Computed values

We ran r2SCAN on Ba3Ga2NbO9 (P-3m1) and found that its density of states at the Fermi level is 0.21 per eV per atom.
When NiMnIn2O6 (P21/c) is calculated with r2SCAN+U, the absolute value of the nuclear quadrupole coupling constant of manganese is 14.2 MHz, the highest NQR transition frequency for Mn is 3.78 MHz, the electric field gradient V$_{zz}$ at In is -9.10 ×10²¹ V/m², the EFG asymmetry parameter η at the In site is 0.72, the absolute value of the nuclear quadrupole coupling constant of indium is 170 MHz and the highest NQR transition frequency for In is 27.1 MHz.
When C15H19BBr2Fe (P-1) is calculated with HSE06, the theoretical electronic band gap is 3.55 eV.
When La$_{3}$Al$_{2}$Si$_{2}$ (C2/m) is calculated with r2SCAN, the mean Bader atomic volume of lanthanum is 24.6 Å3, the mean Bader atomic volume of aluminum is 21.9 Å3 and the mean Bader atomic volume of silicon is 29.3 Å3.
We ran r2SCAN+rVV10 on Tl2IF (Pnma) and found that its average volume per atom is 29.4 Å^3/atom.
We ran r2SCAN on Y2Si3 (Imm2) and found that its average net Bader charge per Y atom is 1.62 e and its average net Bader charge per Si atom is -1.08 e.
We ran r2SCAN on YbCuGa3 (C2/m) and found that its ε$_{2}$ at 0.5 eV excluding the intraband (Drude) term is 97, its ε$_{2}$ at 0.75 eV excluding the intraband (Drude) term is 73, its ε$_{2}$ at 1 eV excluding the intraband (Drude) term is 33, its ε$_{2}$ at 1.25 eV excluding the intraband (Drude) term is 20, its ε$_{2}$ at 1.5 eV excluding the intraband (Drude) term is 16 and its ε$_{2}$ at 2 eV excluding the intraband (Drude) term is 22.
When NbNiGe (I4/mmm) is calculated with r2SCAN, the unscreened Drude plasma energy is 2.56 eV, the minimum unscreened plasma energy over polarizations is 2.29 eV, the lowest plasmon energy ħω_pl is 19.85 eV, the α$_{s}$ (opaque sample) is 45 %, the luminous transmittance T$_{lum}$ for a 10 nm thin film is 18 % and the bandwidth of hyperbolic dispersion is 0.00 eV.
We ran r2SCAN on Zr$_{2}$Mo (Fd$\bar{3}$m) and found that its reflectance at a wavelength of 450 nm is 61 %, its reflectance at a wavelength of 550 nm is 63 %, its reflectance at a wavelength of 633 nm is 66 % and its reflectance at a wavelength of 650 nm is 67 %.
We ran r2SCAN on BaMg$_{3}$ (Cmcm) and found that its 5p-projected electron count per Ba site in the occupied bands is 6.0 and its occupied Ba 5p band center relative to the Fermi level is -14.14 eV.
We ran r2SCAN on Y6PtZn5 (Cmmm) and found that its λ at the reflectance dip is 390 nm and its dip reflectivity R$_{dip}$ is 44 %.
We ran r2SCAN on ordered In$_{0.125}$Ga$_{0.875}$As (F$\bar{4}$3m) and found that its average net Bader charge per In atom is 0.81 e, its average net Bader charge per Ga atom is 0.76 e and its average net Bader charge per As atom is -0.77 e.